vdW-DF run on Au2CuSn3 (P312), neutral Cu vacancy, 36-atom cell finished: density of states within about 0.4 eV of the Fermi level = 0.388 states/eV per atom
HSE06 hybrid DFT run on Cr4MnMgSe8 (I-4m2, No. 119), Co dopant on a Cr site, 1/8 substitution finished: calculated widest gap near the Fermi level = 0.909 eV, calculated gap between filled and empty levels = 0.909 eV, net spin moment of the cell = 31 μB, largest spin moment on one atom = 4.443 μB
TM run on Al5NiY (P4/mmm, No. 123), Hf dopant on an Y site, 1/4 substitution (remark: doubtful: it includes the strain energy of another functional's geometry) finished: substitution energy = 0.18 eV
DFT (PBEsol) run on AlPd2LaMg(100) surface (P4/nmm, No. 129), thickness t = 12.8 Å finished: work function = 3.50 eV
HSE06 hybrid DFT run on Pt5Rh(100) surface (Cmmm, No. 65), thickness t = 9.7 Å finished: density of states within about 0.2 eV of the Fermi level = 1.139 states/eV per atom
HSEsol run on FrNbF6 (R-3), (11-20) surface, 12.2 Å film finished: ionization potential = 11.05 eV
HSEsol run on InIr2O6 (P-31m, No. 162) finished: largest spin moment on one atom = 0.761 μB
r2SCAN meta-GGA run on Al2GaAs3 (Cmc21, No. 36), neutral vacant As site (next to 3 Al and 1 Ga), 72-atom simulation cell finished: mean outward shift of the defect site's first shell of neighbours = -0.178 Å, largest shift of a host atom = 0.568 Å
r2SCANh run on Fe2HfBa3O9 (P-3m1, No. 164), neutral O interstitial, 30-atom simulation cell (remark: doubtful: the run may have ended in a false, metastable or unconverged electronic or spin state) finished: calculated widest gap near the Fermi level = 0.323 eV, calculated gap between filled and empty levels = 0.323 eV, net spin moment of the cell = 8 μB, largest spin moment on one atom = 3.635 μB
r2SCAN meta-GGA run on TlRbO (C2/m, No. 12) finished: calculated widest gap near the Fermi level = 1.578 eV, calculated gap between filled and empty levels = 1.578 eV
HSE06 hybrid DFT run on PaCl4 (I41/amd, No. 141) finished: largest spin moment on one atom = 0.909 μB
r2SCAN+rVV10 run on AlGaIn2Se6(110) surface (C2/c, No. 15), thickness t = 8.7 Å finished: surface energy = 0.54 J/m2
rev-vdW-DF2 run on SnOsNbLi(110) surface (F-43m, No. 216), thickness t = 8.9 Å finished: work function = 4.15 eV
r2SCAN meta-GGA run on Os2YSi2(100) surface (I4/mmm, No. 139), thickness t = 6.2 Å finished: mean distance to the nearest neighbour = 2.510 Å, distance between the film's outermost nuclei = 4.265 Å, shortest distance between two atoms = 2.324 Å
HSE06 hybrid DFT run on ZnSnCdO3(010) surface (P21/m, No. 11), thickness t = 4.4 Å finished: calculated band gap = 2.49 eV
DD-r2SCANH run on CsTlCl2 (R3m), Cd substituting for Tl, 14.3% Cd (remark: doubtful) finished: calculated widest gap near the Fermi level = 2.965 eV